Computed values

Task: estimate the DFT-r2SCAN result for K<sub>2</sub>HOCl [P2<sub>1</sub>/m] (+1% uniaxial strain parallel to [001]).
Answer: strain energy per atom 0.199 meV atom⁻¹ and axial stress under uniaxial loading (tensile positive) 0.309 GPa

Task: estimate the PET-MAD-S 1.6 (machine-learned potential) result for PdTl2F6 [Fm-3m] (-0.75% uniaxial strain along [110]).
Answer: strain energy per atom 0.089 meV atom⁻¹ and axial stress under uniaxial loading (tensile positive) -0.205 GPa

Task: estimate the PET-OMAD-S (machine-learned potential) result for Si<sub>3</sub>CGe<sub>2</sub> [I-4m2] (-1.2% uniaxial strain parallel to [110]).
Answer: strain energy per atom 0.834 meV atom⁻¹ and axial stress under uniaxial loading (tensile positive) -1.306 GPa

Task: estimate the DFT-PBEsol result for Ga<sub>3</sub>AlPAs<sub>3</sub> [Pmm2] (under uniaxial strain of +1.5% in the [010] direction, other dimensions fixed).
Answer: strain energy per atom 2.131 meV atom⁻¹ and axial stress under uniaxial loading (tensile positive) 2.036 GPa

Q: What does Stillinger-Weber (force field) give for CdZnSe<sub>2</sub> (cadmium zinc selenide) [R3m] (biaxially strained by +1% in the (0001) plane)?
A: The strain energy per atom is 1.994 meV atom⁻¹ and the mean in-plane stress (negative in compression) is 1.268 GPa.

Task: estimate the MACE-MPA-0 (machine-learned potential) result for Ru<sub>2</sub>RhNiAl<sub>4</sub> intermetallic [Pmm2] (-3% uniaxial strain parallel to [100]).
Answer: strain energy per atom 9.971 meV atom⁻¹ and axial stress under uniaxial loading (tensile positive) -8.245 GPa

Task: estimate the CHGNet 0.3.0 (machine-learned potential) result for GeCu2O4 [Fddd] (+2% biaxial strain in the (110) plane, other dimensions held).
Answer: strain energy per atom 3.775 meV atom⁻¹ and mean in-plane stress (negative in compression) 2.691 GPa

Q: What does DFT-r2SCAN give for YScIn<sub>2</sub>N<sub>4</sub> (yttrium scandium indium nitride) [C2/m] (biaxially strained by -2.4% in the (001) plane)?
A: The strain energy per atom is 16.74 meV atom⁻¹ and the mean in-plane stress (negative in compression) is -9.246 GPa.

Q: What does DFT (LDA) give for B2 TiCo [Pm-3m] (+2.25% shear strain between [001] and [110]) (remark: doubtful)?
A: The strain energy per atom is 1.156 meV atom⁻¹ and the shearing stress is 1.364 GPa.

Q: What does PET-OMat-S (machine-learned potential) give for Na<sub>2</sub>GeBr<sub>2</sub>Cl<sub>2</sub> [Cmmm] (+3% uniaxial strain parallel to [010])?
A: The strain energy per atom is 2.011 meV atom⁻¹ and the axial stress under uniaxial loading (tensile positive) is 0.759 GPa.

Task: estimate the CHGNet 0.3.0 (machine-learned potential) result for IrAg<sub>7</sub> intermetallic [Fm-3m] ((001)-plane biaxial strain: +3%, cell clamped out of plane).
Answer: strain energy per atom 20.85 meV atom⁻¹ and mean in-plane stress (negative in compression) 5.781 GPa

Q: What does DFT-PBEsol give for BaCdOPo [P63mc] (+1.5% biaxial strain in the (10-10) plane)?
A: The strain energy per atom is 2.237 meV atom⁻¹ and the mean in-plane stress (negative in compression) is 0.831 GPa.